DFT results

DFT (LDA) run on Mg2ZnO3 (P-3m1), biaxially strained by -1.2% in the (0001) plane finished: lattice constant a = 2.927 Å, lattice constant c = 7.271 Å, density = 4.985 g/cm³, mean distance to the nearest neighbour = 2.070 Å, shortest distance from Mg to its first shell of neighbours = 2.060 Å, longest distance from Mg to its first shell of neighbours = 2.076 Å